Computed values

According to r2SCAN with semicore states, the 12 In atoms in amorphous In-Ga mixed oxide with a molar In-to-Ga ratio of 1:5 (defect-free, quenched sample 5) (remark: such values missed their lab check, which had only other elements; a learned potential made the glass) has an average magnitude of the ¹¹⁵In quadrupole coupling constant C_Q over all In atoms of 260 MHz, a mean absolute ¹¹⁵In C_Q of the 5 InO5 sites of 241 MHz and a mean absolute ¹¹⁵In C_Q of the 7 InO6 sites of 275 MHz.
According to r2SCAN with semicore states, the 48 In atoms in amorphous In-Zn mixed oxide with a molar In-to-Zn ratio of 2:1 (defect-free, quenched sample 7) (remark: such values missed their lab check, which had only other elements; a learned potential made the glass) has an average magnitude of the ¹¹⁵In quadrupole coupling constant C_Q over all In atoms of 209 MHz, a mean absolute ¹¹⁵In C_Q of the 4 InO4 sites of 240 MHz, a mean absolute ¹¹⁵In C_Q of the 21 InO5 sites of 205 MHz and a mean absolute ¹¹⁵In C_Q of the 23 InO6 sites of 207 MHz.